transition-state theory on RPBE//r2SCAN+rVV10 predicts that the etch step (*Ge)SiF3 → *GeF + SiF2(g) (SiF2 leaving) on Ge(111), with one H on each top Ge atom (1.25 nm² cell) (remark: r2SCAN+rVV10 missed its lab check on barriers; the products lie above the transition state; the saddle may be that of another motion) has a log10 of the rate constant of crossing the barrier in s⁻¹ (25 °C) of -24.9, a log10 of the rate constant of crossing the barrier in s⁻¹ (250 °C) of -8.1 and a log10 of the rate constant of crossing the barrier in s⁻¹ (600 °C) of 0.9. transition-state theory on rev-vdW-DF2//r2SCAN+rVV10 gives the reaction Y-O-H* + SiH3(NiPr2) → Y-O-SiH3* + HNiPr2 (next cycle's ligand exchange; following O-H* + YCp3 → O-Y(C5H5)2* + CpH and then O-Y(C5H5)2* + H2O → O-Y(C5H5)(OH)* + CpH and then O-Y(C5H5)(OH)* + H2O → O-Y(OH)2* + CpH; the grafted Y is bonded to three O and one OH of the surface) on (101)-oriented alpha-cristobalite SiO2 with a silanol number of 4.9 OH/nm2 (all single silanols) (1.63 nm² cell) (remark: r2SCAN+rVV10 missed its lab check on barriers; a barrierless path may exist; a surface group had already gained or lost an atom, unlike in the equation; the reference surface relaxed to a lower form; the starting fragment isn't quite the equation's) a log10 of the rate constant of crossing the barrier in s⁻¹ (from the adsorbed state, 100 °C) of 7.5, a log10 of the rate constant of crossing the barrier in s⁻¹ (from the adsorbed state, 200 °C) of 8.7, a log10 of the rate constant of crossing the barrier in s⁻¹ (from the adsorbed state, 300 °C) of 9.5 and a log10 of the rate constant of crossing the barrier in s⁻¹ (from the adsorbed state, 400 °C) of 10.0. transition-state theory on rev-vdW-DF2//r2SCAN+rVV10 predicts that the reaction O-H* + O-TaCl4* → (O)2TaCl3* + HCl (later ligand exchange; following O-H* + TaCl5 → O-TaCl4* + HCl; the grafted Ta is bonded to one O and one OH of the surface) on OH-covered a-InGaZnO4 with 6.9 OH sites per nm² (1.16 nm² cell) (remark: r2SCAN+rVV10 missed its lab check on barriers; a lower path may exist; one patch of a glass that a learned potential made; the products lie above the transition state) has a log10 of the rate constant of crossing the barrier in s⁻¹ (100 °C) of 4.7, a log10 of the rate constant of crossing the barrier in s⁻¹ (200 °C) of 6.5, a log10 of the rate constant of crossing the barrier in s⁻¹ (300 °C) of 7.7 and a log10 of the rate constant of crossing the barrier in s⁻¹ (400 °C) of 8.6. transition-state theory on r2SCAN+rVV10 gives the reaction SiH3* + H* → SiH2* + H2(g) (elimination from an adsorbed fragment; the group's H leaves with the other site's H) at the two atoms of one dimer (Si-SiH3 and Si-H) on 2×1-reconstructed 3C-SiC(001) surface, otherwise fully H-terminated (1.52 nm² cell) (remark: not checked against measurements) a log10 of the rate constant of crossing the barrier in s⁻¹ (1100 °C) of 2.8, a log10 of the rate constant of crossing the barrier in s⁻¹ (1350 °C) of 4.4 and a log10 of the rate constant of crossing the barrier in s⁻¹ (1600 °C) of 5.6. transition-state theory on ωB97M-V//r2SCAN+rVV10 predicts that the ligand transfer F* + Al(C2H5)3 → C2H5* + AlF(C2H5)2, which hands C2H5 to a top Al atom (originally bonded to 6 F) on sixfold-coordinated site on the α-AlF3 (01-12) surface (1.92 nm² cell) (remark: r2SCAN+rVV10 missed its lab check on barriers; a higher saddle may lie on the way; a lower path may exist; the products lie above the transition state) has a log10 of the rate constant of crossing the barrier in s⁻¹ (from the adsorbed state, 150 °C) of -2.4, a log10 of the rate constant of crossing the barrier in s⁻¹ (from the adsorbed state, 250 °C) of 0.6 and a log10 of the rate constant of crossing the barrier in s⁻¹ (from the adsorbed state, 350 °C) of 2.5. transition-state theory on HSE06-D3(BJ)//r2SCAN+rVV10 with a CCSD(T) cluster correction predicts that the reaction N-SiH2Me* + NH3 → N-SiHMe(NH2)* + H2 (co-reactant's ligand exchange; following N-H* + SiH3Me → N-SiH2Me* + H2; the grafted Si is bonded to one NH of the surface) on β-Si3N4(0001) terminated with 6.0 NH2 and 6.0 NH groups per nm² (1.50 nm² cell) (remark: r2SCAN+rVV10 missed its lab check on barriers) has a log10 of the rate constant of crossing the barrier in s⁻¹ (from the adsorbed state, 300 °C) of -3.5 and a log10 of the rate constant of crossing the barrier in s⁻¹ (from the adsorbed state, 400 °C) of -1.3. transition-state theory on r2SCAN+rVV10 predicts that the reaction Ga(CH3)2* → GaCH3* + CH3* (decomposition of an adsorbed fragment; the group's CH3 moves to a surface Ga atom that is three or more bonds from its site, and its Ga atom bonds to a surface Sb atom that is two bonds from its site) at two bonded surface atoms (Ga-CH3 and Sb-Ga(CH3)2) on otherwise clean GaSb(110) (1.58 nm² cell) (remark: this method missed its lab check on barriers; a lower path may exist) has a log10 of the rate constant of crossing the barrier in s⁻¹ (from the start of the path, 400 °C) of 5.3, a log10 of the rate constant of crossing the barrier in s⁻¹ (from the start of the path, 550 °C) of 6.6 and a log10 of the rate constant of crossing the barrier in s⁻¹ (from the start of the path, 700 °C) of 7.5. transition-state theory on HSE06-D3(BJ)//r2SCAN+rVV10 predicts that the reaction O-H* + O-Ti(OiPr)3* → (O)2Ti(OiPr)2* + iPrOH (later ligand exchange; following O-H* + Ti(OiPr)4 → O-Ti(OiPr)3* + iPrOH; the grafted Ti is bonded to two O and one OH of the surface) on amorphous Ta2O5 with 4.7×10¹⁴ OH/cm² (1.27 nm² cell) (remark: r2SCAN+rVV10 missed its lab check on barriers; one patch of a glass that a learned potential made; the products lie above the transition state) has a log10 of the rate constant of crossing the barrier in s⁻¹ (from the start of the path, 100 °C) of 10.7, a log10 of the rate constant of crossing the barrier in s⁻¹ (from the start of the path, 200 °C) of 11.0, a log10 of the rate constant of crossing the barrier in s⁻¹ (from the start of the path, 300 °C) of 11.3 and a log10 of the rate constant of crossing the barrier in s⁻¹ (from the start of the path, 400 °C) of 11.5.